Simulation summary

According to r²SCAN+rVV10, a C atom (in C7H12NZr; bonded to 3 H and N; one of 2 alike) of the adsorbed product of the step O-Zr(C5H5)(NMe2)2* → O-ZrH(C5H5)(NMe2)* + MeN=CH2 (earlier: ZrCp(NMe2)3 binds at O-H and loses NMe2 as HNMe2) on silanol-terminated SiO<sub>2</sub> (α-cristobalite, (101) face) with 4.9 single ≡Si–OH sites per nm² (surface concentration Γ = 0.61 nm⁻²) (remark: the product may have lower forms) has a d<sub>min</sub>(C–H) of 1.09 Å, a longest C-H bond distance of 1.10 Å, an interatomic distance between bonded C and N atoms of 1.46 Å and a height z (z = 0 at the top heavy atom of the adsorbate-free surface) of 2.1 Å.